Computed values

We ran hybrid DFT (HSE06) on a (10-10)-oriented surface of In3Pt2RhMg3 (P-62m, no. 189) (film 13.3 angstroms in thickness) (remark: doubtful: it includes the strain energy of another functional's geometry) and found that its E_surf is 1.1 J m-2. When an Y_Zr center (site 2 of 3) in TiZr3Sb2As2 (P3m1, no. 156) (1 of 12 replaced) is calculated with DFT-PBEsol, the near-Fermi-level density of states (DOS, window half-width ≈ 0.4 eV) is 0.400 states/eV per atom. When AgFeZr4 (P4/mcc, no. 124) is calculated with DFT-PBEsol, the enthalpy of formation is -0.1 eV/atom. We ran DFT (LDA) on LaHCl2 (R3m, no. 160) and found that its calculated minimum direct energy gap is 4.142 eV. We ran DFT (LDA) on a (11-20)-oriented surface of TlKI2 (R-3m, no. 166) (film 9.8 angstroms in thickness) and found that its electron affinity χ is 2.5 eV. When a neutral V_N center (site 3 of 3) in MoW7N8 (P2, no. 3) (32-atom supercell, elemental reference states) is calculated with optB88-vdW (remark: doubtful: it includes the strain energy of another functional's geometry), the E_f is 0.2 eV. When Ag3CuPd6Sb2 (Cm, no. 8) is calculated with DFT (r2SCAN) (remark: doubtful: it includes the strain energy of another functional's geometry), the enthalpy of formation is -0.2 eV/atom. When a (100)-oriented surface of orthorhombic AIS (film 3.5 angstroms in thickness) is calculated with DFT-PBEsol, the ionisation energy is 5.6 eV.